Calculated properties

compound, system, functional, remark, energetically favoured defect charge q throughout the energy gap of 4H-SiC [e]
a Si dangling bond (backed by three C) with added Br near the interface of nitrided SiO2 on the polar faces of 4H-SiC, "0.7 Å into the 4H-SiC from interface 1, the Si face, (0001), of 4H-SiC against nitrided SiO2", HISS, one site in one model; shallow levels aren't counted; a lower structure may be missing; its depth differs with its charge, 0.00